{"formula": "Gd5O10Te2I3", "sg": "C2/m, No. 12", "case": "gadolinium-155 Mössbauer spectra", "xc": "r2SCAN meta-GGA", "average isomer shift relative to the SmPd3 source [mm/s]": 0.55}